First-principles data

* ScHfIrPd (F-43m): PET-OMat-S (machine-learned potential) modulus of rigidity (Hill average) 40.19 GPa, Young's modulus (Voigt–Reuss–Hill average) 111.1 GPa, elastic stiffness constant C11 184.6 GPa, elastic stiffness constant C12 143.6 GPa, elastic stiffness constant C44 62.92 GPa, VRH Poisson's ratio 0.382
* ordered In0.2Al0.8P0.4As0.6 (I-4m2), Zn_In center, substitution level 1/5: r2SCAN+rVV10 (remark: doubtful: the moment doesn't fit the electron count, so bands are partly filled on this k-mesh) total spin magnetic moment of the cell 0.630 Bohr magnetons, largest atomic spin magnetic moment 0.042 Bohr magnetons
* MgPdGa (P-6m2), Mg_Ga^× center, 36-site supercell, all Δμ = 0 relative to the elemental phases: optB88-vdW (remark: doubtful: it includes the strain energy of another functional's geometry) defect formation energy 0.2 eV
* ZnAl2SeTe3 (P1), Ga_Al center (site 2 of 2), 10% Ga doping: HSE06 calculated maximum bandgap in the neighbourhood of the Fermi energy 2.302 eV, calculated HOMO-LUMO energy gap ΔEHL 2.302 eV
* ScTl5S4 (C2/m), nanosheet, 2-layer slab: r2SCAN+rVV10 electron affinity (EA) 3.8 eV
* In3Te4 (R-3m), W_In center (site 1 of 2), substitution level 1/12: TM DOS within ~0.4 eV of EF 0.415 states/eV per atom
* In3P2Sb (I-4m2): r2SCAN length of lattice vector a 4.328 Å, c lattice constant 18.36 Å, ρ_calc 5.100 g/cc, mean nearest-neighbour (NN) spacing 2.622 Å, average distance from Sb to its 4 nearest neighbors 2.778 Å
* SrMgAg5, slab model of the (100) surface, ≈7 Å thick, Ag → Au substitution at the outermost Ag sites: PBEsol (remark: doubtful) DOS within ~0.2 eV of EF 0.392 states/eV per atom
* GeSi5C5Sn (P2): HSE06 calculated maximum bandgap in the neighbourhood of the Fermi energy 0.769 eV, calculated HOMO-LUMO energy gap ΔEHL 0.769 eV
* UO2F2 (R-3m), sheet, 1 layer: r2SCAN ionization potential (IP) 9.2 eV
* BaAl4O7 (C2/c), neutral Al vacancy (site 2 of 2), 48-atom cell: BEEF-vdW total spin magnetic moment of the cell 3 Bohr magnetons, largest atomic spin magnetic moment 0.667 Bohr magnetons
* Mg4Ag3Sn (R-3m), V_Sn^× center, 32-site supercell, all Δμ = 0 relative to the elemental phases: r2SCAN defect formation energy 0.6 eV
* ordered BiSbSe0.5Te2.5 (P2/m): LDA (remark: doubtful) optical constant k at λ = 589 nm 5.585
* CsInBr3 (Fm-3m), (110) facet, thickness t = 16.1 Å: r2SCAN electron affinity (EA) 4.3 eV
* chalcopyrite ZnSiP2 (I-42d), Br substituting for P, 1 in 16: r2SCAN length of lattice vector a 5.378 Å, c lattice constant 10.65 Å, mean dopant-site bond length (CN = 4) 2.644 Å, relative change in volume per atom 1.911 %
* ordered TaMoSe3.5Te0.5 (Pm): r2SCAN DOS within ~0.4 eV of EF 0.535 states/eV per atom